Calculated properties

We ran r2SCAN+rVV10 on Mo2TiSe3Te3 (Cm, No. 8) and found that its density of states within about 0.2 eV of the Fermi level is 0.298 states/eV per atom.
When HfRh (P4/mmm, No. 123) (on the lattice of NbRh) is calculated with DFT (r2SCAN), the density of states within about 0.2 eV of the Fermi level is 0.791 states/eV per atom and the mean Fermi velocity is 6.285 10⁵ m/s.
When Lu3PdNi2 (P4/mmm, No. 123) is calculated with DFT (PBEsol), the density of states within about 0.2 eV of the Fermi level is 0.596 states/eV per atom.
We ran revTPSS on ZrV2N (Cmmm, No. 65) (at 10 GPa) and found that its density of states within about 0.2 eV of the Fermi level is 0.916 states/eV per atom and its mean Fermi velocity is 2.253 10⁵ m/s.